Simulation summary

[r2SCAN shifted to the HSE06 gap] RbNa₂B₆O₁₀Cl in #19: direct absorption onset at α = 1 μm⁻¹ = 7.07 eV, calculated absorption onset relative to the band gap = 0.25 eV, direct absorption onset at α = 10 μm⁻¹ = 8.04 eV, coefficient of direct absorption for 589 nm light = 0.00 per μm, ideal solar cell efficiency for a 0.5 μm thick absorber with direct absorption only = 0.0 %
[r2SCAN+rVV10 shifted to the HSE06 gap] sodium zinc gallium bromide NaZnGaBr₄ in #11: direct absorption onset at α = 1 μm⁻¹ = 4.23 eV, calculated absorption onset relative to the band gap = 0.24 eV, direct absorption onset at α = 10 μm⁻¹ = 4.53 eV, coefficient of direct absorption for 589 nm light = 0.00 per μm, ideal solar cell efficiency for a 0.5 μm thick absorber with direct absorption only = 0.0 %